Computed values

According to r2SCAN with HSE06 band edges, Al(Pb) in Rb2Li14Pb3O14 (space group Immm) (2c position, (x, y, z) = (0.5, 0.5, 0), growth chemical potentials minimizing the defect's E_form) has a formation energy with the Fermi level at midgap of 1.55 eV.

At the r2SCAN with HSE06 band edges level, Ti(Sn) in TiSnO4 (space group I4_1md) (at the allowed chemical potentials that minimize its formation energy) (remark: further charges may be stable) shows a formation energy with the Fermi level at midgap of -0.09 eV.

At the r2SCAN+rVV10 with HSE06 band edges level, Cl(S) in anorpiment (arsenic trisulfide) (2i, frac. coords. 0.31 0.78 0.62, growth conditions minimizing the defect's E_form) shows a formation energy with the Fermi level at midgap of 1.14 eV.

At the r2SCAN with HSE06 band edges level, H(i) in dicalcium plumbide (Ca2Pb) (space group Pnma) (at the allowed chemical potentials that minimize its formation energy) shows a formation energy with the Fermi level at midgap of 0.45 eV.